Computed values

According to PBEsol, a neutral Te-on-Pt antisite defect (TePt) in PdPtTe2 [P-3m1] (36-atom host supercell) has an electronic density of states near the Fermi level (within about 0.4 eV) of 0.501 states/eV per atom.